Simulation summary

HSE06 on r2SCAN+rVV10 geometries predicts that polar orthorhombic (Pca21) HfO₂ ((011) film, biaxial in-plane strain of 0%) (remark: not checked against measurements) has a calculated energy band gap of 6.15 eV.
HSE06 on r2SCAN+rVV10 geometries gives monoclinic Hf₀.₅Zr₀.₅O₂, space group P21/c, doped with magnesium (3.12% of cation sites) and containing 1.56% compensating oxygen vacancies (film constrained in plane to the (001) net of the polar phase, biaxially strained by +1%, own lowest-energy orientation, alloy modeled by one Zr₁₆Hf₁₅MgO₆₃ SQS) (remark: not checked against measurements) a calculated energy band gap (counting any defect levels) of 5.42 eV.
LDA predicts that a 3-layer stack of InSe in AbbA BaaB AbbA stacking (sites lettered from the bottom, anions in capitals) (remark: not checked against measurements) has a calculated energy band gap of 0.86 eV.
HSE06 on r2SCAN+rVV10 geometries gives polar Pca2₁ HfO₂ containing Lu on 12.5% of cation sites together with compensating O-site vacancies on 3.12% of O sites (zero pressure, single Hf₂₈Lu₄O₆₂ SQS realization, uniform (no nucleation or domain walls) switching via Pbcm with through-plane O displacement past the cations) a calculated energy band gap (at the transition state) of 4.80 eV.